## Sr2AlNbO6 (strontium aluminum niobate) [#87], point defect Va_Al^×, 40-atom cell
rMS-RPBEl results
remark: doubtful: the moment doesn't fit the electron count, so bands are partly filled on this k-mesh
total magnetization of the cell: 2.572 μ_B
maximum site-projected spin moment: 0.360 μ_B

## hexagonal GaInO3 [#194], point defect Re_Ga, 25% Re
LDA results
remark: doubtful
total magnetization of the cell: 0.122 μ_B
maximum site-projected spin moment: 0.042 μ_B

## 3R-silver indium oxide, point defect Te_Ag, 14.3% Te
LDA results
remark: doubtful
total magnetization of the cell: 0.122 μ_B
maximum site-projected spin moment: 0.027 μ_B

## stannite-type ZnCu2SiTe4, point defect Ni_Zn, 1 in 4
GGA-PBEsol results
remark: doubtful: the moment doesn't fit the electron count, so bands are partly filled on this k-mesh
total magnetization of the cell: 0.593 μ_B
maximum site-projected spin moment: 0.263 μ_B

## CuSrLiF6 [#149], point defect Cl_F, 1 in 18
v2-sregTM results
total magnetization of the cell: 6 μ_B
maximum site-projected spin moment: 1.155 μ_B

## InSr2NaBr6 [#146], point defect Va_Br^× (site 1 of 2), 30-atom cell
r²SCAN results
total magnetization of the cell: 1 μ_B
maximum site-projected spin moment: 0.163 μ_B

## MgGeP2 [I-42d], Ta substituting for Mg, 10% Ta
r²SCAN+D3(BJ) results
total magnetization of the cell: 1 μ_B
maximum site-projected spin moment: 0.433 μ_B

## TiCaGeO5 [#15], point defect Cl_O (next to 1 Ge), 1 in 20
GGA-PBEsol results
total magnetization of the cell: 0.944 μ_B
maximum site-projected spin moment: 0.207 μ_B

## CuH6N2Br [#15], point defect Te_Br, 16.7% Te
rVV10 results
total magnetization of the cell: 1 μ_B
maximum site-projected spin moment: 0.211 μ_B

## Zn3Cd2Mg3O8 [#6], point defect Va_Cd^× (site 2 of 2), 32-atom cell
r²SCAN results
total magnetization of the cell: 2 μ_B
maximum site-projected spin moment: 0.672 μ_B

## Al5GaN4P2 [#8], point defect Si_P (site 2 of 2), 1 in 8
r²SCAN+rVV10 results
remark: doubtful
total magnetization of the cell: 0.333 μ_B
maximum site-projected spin moment: 0.079 μ_B

## SiP (silicon phosphide) [#164], point defect Va_P^×, 36-atom cell
r²SCAN+rVV10 results
remark: doubtful
total magnetization of the cell: 1 μ_B